Simulation summary

r2SCAN+rVV10 run on trigonal Nb3TeIBr3Cl3 (P3m1) finished: volumetric mass density = 4.91 g/cc, ΔE vs. competing phases = -4 meV atom⁻¹, atomisation energy per atom = 4.20 eV/atom
DFT-r2SCAN run on L12 Fe3Ge (211) surface finished: surface energy = 2.0 J/m^2
Boltzmann equation in PET-OMat, on a structure that the potential relaxed and DFT didn't run on Na2PbNiO4 (C2/m), temperature: 300 finished: four-phonon scattering fraction for heat-carrying phonons at 300 K (BTE, MLIP) = 3.6 %, Λ at κ_cum/κL = 0.5 (MLP-based phonon BTE, 300 K) = 35.4 nm, BTE-calculated a-axis lattice thermal conductivity κL at T = 300 K using a machine learning potential (MLP) = 2.84 W/mK, lattice contribution to the thermal conductivity along b at 300 K (Boltzmann transport, ML interatomic potential) = 2.79 W/mK, c-axis lattice thermal conductivity at 300 K from the Boltzmann transport equation with a machine-learned potential = 3.06 W/mK
DFT-r2SCAN run on 3R-NbS2 (R3m) finished: transport spin polarization (negative if minority spins dominate) = 0.00 %, minimum directional plasma frequency = 0.56 eV, plasma frequency maximized over polarization directions = 3.49 eV, electron mean free path–resistivity product λρ_0 = 16.3 10⁻¹⁶ Ω m², ρλ along the best axis = 11.0 10⁻¹⁶ Ω m², ρ0λ along the worst transport axis = 363.5 10⁻¹⁶ Ω m²
DFT-r2SCAN run on triclinic Sr3Ti2Si(BO3)6 (P-1) finished: volumetric mass density = 3.76 g/cc, ΔE vs. competing phases = 36 meV atom⁻¹, atomisation energy per atom = 6.59 eV/atom
DFT-HSE06 run on rhombohedral ordered Ga0.2Al0.8As (R3m) finished: n-type Fermi surface complexity factor Nv*K* from HSE06 = 4, HSE06 electron effective mass along the lightest direction = 0.27 m_e, HSE06 electron effective mass along the heaviest direction = 0.31 m_e, minimum vertical separation between the two lowest conduction bands near the CBM (HSE06) = 0.36 eV, assured n-type complexity factor calculated with the HSE06 hybrid functional = 4, assured m*_DOS,e (HSE06) = 0.75 m_e
r2SCAN+rVV10 run on tetragonal Ba2SnSbO6 (P4/mmm) finished: rigidity modulus = 91 GPa, Young's modulus of elasticity = 228 GPa
r2SCAN+rVV10 run on MgGaB6 (Cmce) finished: formation enthalpy = 0.0 eV/atom
Boltzmann equation in r2SCAN run on stannite-type Cu2HgSiTe4, temperature: 300 finished: lattice thermal conductivity (κxx + κyy + κzz)/3 at 300 K (r2SCAN, BTE) = 2.48 W/mK, r2SCAN BTE phonon thermal conductivity κph in the direction of poorest heat conduction at 300 K = 2.06 W/mK, ratio of maximum to minimum directional lattice thermal conductivity at 300 K from the Boltzmann transport equation with the r2SCAN functional = 1.31, ⟨Γ/ω⟩ (phonon BTE, r2SCAN, 300 K) = 2.33 %, wave-like tunneling fraction of the lattice thermal conductivity at 300 K from the Boltzmann transport equation with r2SCAN = 3.29 %
DFT-HSE06 run on ScTaO4 (I-4m2) finished: calculated band gap = 4.3 eV
DFT-r2SCAN run on CaZnAlGe2 (P3m1) finished: volumetric mass density = 4.32 g/cc, ΔE vs. competing phases = 64 meV atom⁻¹, atomisation energy per atom = 3.35 eV/atom, DOS at EF = 0.34 per eV per atom
DFT-r2SCAN run on hexagonal Rb10Pt9S14 (P63/mmc) finished: average volume per atom = 27 Å^3/atom